With r2SCAN+rVV10, we obtain for orthorhombic GeMnTe<sub>2</sub> (Pmn2<sub>1</sub>) a largest local moment of 4.15 μ_B, a magnetization of 0.00 T and a FM stabilisation energy against the most favourable competing order of -388 meV per magnetic atom.

Calculations on monoclinic BaCr<sub>2</sub>O<sub>5</sub>Pb (P2<sub>1</sub>) with r2SCAN+U yield a largest local moment of 2.41 μ_B, a magnetization of 0.00 T and a FM stabilisation energy against the most favourable competing order of -25 meV per magnetic atom.

With r²SCAN, we obtain for triclinic AlLaMn<sub>3</sub>N<sub>4</sub> (P-1) a largest local moment of 3.53 μ_B, a magnetization of 0.00 T and a FM stabilisation energy against the most favourable competing order of -391 meV per magnetic atom.

With GGA-PBEsol, we obtain for hexagonal Fe<sub>3</sub>Ni<sub>2</sub>Si<sub>3</sub> (P6<sub>3</sub>/mcm) a largest local moment of 1.71 μ_B, a magnetization of 0.00 T, an absolute spin polarisation at the Fermi level of 0.00 % and a FM stabilisation energy against the most favourable competing order of -22 meV per magnetic atom.

With r²SCAN, we obtain for rhombohedral Ba<sub>2</sub>Ir<sub>5</sub>Ni<sub>3</sub> (R-3m) (remark: the magnetic order is undecided) a largest local moment of 0.72 μ_B, a magnetization of 0.02 T, an absolute spin polarisation at the Fermi level of 3 % and a FM stabilisation energy against the most favourable competing order of 1 meV per magnetic atom.

Calculations on Ni2AlZr2N5 (I4/mmm) with r²SCAN yield a largest local moment of 1.30 μ_B, a magnetization of 0.00 T, an absolute spin polarisation at the Fermi level of 0.00 % and a FM stabilisation energy against the most favourable competing order of -120 meV per magnetic atom.

Calculations on tetragonal MgNi<sub>2</sub>Pd<sub>9</sub>Te<sub>2</sub> (P4/mmm) with r²SCAN (remark: the magnetic order is undecided) yield a largest local moment of 1.31 μ_B, a magnetization of 0.11 T and an absolute spin polarisation at the Fermi level of 3 %.

Calculations on tetragonal C<sub>5</sub>Ca<sub>2</sub>Co<sub>5</sub>Y<sub>3</sub> (P-4) with r²SCAN yield a largest local moment of 1.46 μ_B, a magnetization of 0.00 T, an absolute spin polarisation at the Fermi level of 0.00 % and a FM stabilisation energy against the most favourable competing order of -56.1 meV per magnetic atom.

Calculations on orthorhombic BiNi<sub>2</sub>O<sub>6</sub>Ti (P2<sub>1</sub>2<sub>1</sub>2<sub>1</sub>) with r2SCAN+U+rVV10 yield a largest local moment of 1.65 μ_B, a magnetization of 0.32 T and a FM stabilisation energy against the most favourable competing order of 3 meV per magnetic atom.

Calculations on tetragonal O<sub>4</sub>TaTi (I4<sub>1</sub>md) with r2SCAN+U yield a largest local moment of 0.68 μ_B, a magnetization of 0.00 T and a FM stabilisation energy against the most favourable competing order of -2 meV per magnetic atom.

Calculations on tetragonal Mn<sub>3</sub>Ni (P4/nmm) with r²SCAN yield a largest local moment of 3.80 μ_B, a magnetization of 0.00 T, an absolute spin polarisation at the Fermi level of 0.00 % and a FM stabilisation energy against the most favourable competing order of -161 meV per magnetic atom.

Calculations on tetragonal OS<sub>2</sub>V<sub>2</sub> (I4/mmm) with r2SCAN+D4 yield a largest local moment of 1.24 μ_B, a magnetization of 0.00 T, an absolute spin polarisation at the Fermi level of 0.00 % and a FM stabilisation energy against the most favourable competing order of -29 meV per magnetic atom.

With r2SCAN+rVV10, we obtain for triclinic Cl<sub>12</sub>ReTe<sub>2</sub> (P-1) a largest local moment of 1.75 μ_B, a magnetization of 0.00 T and a FM stabilisation energy against the most favourable competing order of -9 meV per magnetic atom.

Calculations on orthorhombic Cr<sub>3</sub>Se<sub>2</sub>Te (Cmcm) with r2SCAN+rVV10 yield a largest local moment of 3.70 μ_B, a magnetization of 1.14 T, an absolute spin polarisation at the Fermi level of 100 % and a FM stabilisation energy against the most favourable competing order of 30.4 meV per magnetic atom.

With r²SCAN, we obtain for rhombohedral B<sub>8</sub>MnMo<sub>2</sub>V (R3m) a largest local moment of 2.48 μ_B, a magnetization of 0.23 T, an absolute spin polarisation at the Fermi level of 13 % and a FM stabilisation energy against the most favourable competing order of 11 meV per magnetic atom.

With r²SCAN, we obtain for cubic Mo<sub>3</sub>Fe<sub>3</sub>CH<sub>2</sub> (Fd-3m) a largest local moment of 2.65 μ_B, a magnetization of 0.98 T, an absolute spin polarisation at the Fermi level of 34 % and a FM stabilisation energy against the most favourable competing order of 39 meV per magnetic atom.

Calculations on monoclinic Mn<sub>2</sub>PtSrTe<sub>6</sub> (Pm) with r²SCAN (remark: the magnetic order is undecided) yield a largest local moment of 4.42 μ_B, a magnetization of 0.09 T, an absolute spin polarisation at the Fermi level of 29 % and a FM stabilisation energy against the most favourable competing order of -62 meV per magnetic atom.

Calculations on monoclinic Cr<sub>2</sub>O<sub>7</sub>Tm<sub>2</sub> (Cm) with r2SCAN+U (remark: 4f moments left out) yield a largest local moment of 1.54 μ_B, a magnetization of 0.00 T and a FM stabilisation energy against the most favourable competing order of -25 meV per magnetic atom.

Calculations on Lu2CuO4 (I4/mmm) with r2SCAN+U yield a largest local moment of 0.57 μ_B, a magnetization of 0.00 T and a FM stabilisation energy against the most favourable competing order of -176 meV per magnetic atom.

With r2SCAN+rVV10, we obtain for RuSiO6 (P-1) (remark: the magnetic order is undecided) a largest local moment of 1.07 μ_B and a magnetization of 0.06 T.

Calculations on hexagonal Cr<sub>4</sub>HfTe<sub>5</sub> (P-6m2) with r²SCAN yield a largest local moment of 3.86 μ_B, a magnetization of 0.78 T, an absolute spin polarisation at the Fermi level of 90 % and a FM stabilisation energy against the most favourable competing order of 18 meV per magnetic atom.

Calculations on hexagonal BiNbSe<sub>4</sub> (P6<sub>3</sub>/mmc) with r2SCAN+rVV10 (remark: the magnetic order is undecided) yield a largest local moment of 0.58 μ_B, a magnetization of 0.00 T, an absolute spin polarisation at the Fermi level of 0.00 % and a FM stabilisation energy against the most favourable competing order of -1 meV per magnetic atom.

Calculations on La4Co3RhGe4 (P-42m) with r²SCAN yield a largest local moment of 1.54 μ_B, a magnetization of 0.04 T, an absolute spin polarisation at the Fermi level of 7 % and a FM stabilisation energy against the most favourable competing order of -25 meV per magnetic atom.

Calculations on α-AgCuO<sub>4</sub>P with r2SCAN+rVV10 yield a largest local moment of 0.69 μ_B, a magnetization of 0.00 T and a FM stabilisation energy against the most favourable competing order of -13.6 meV per magnetic atom.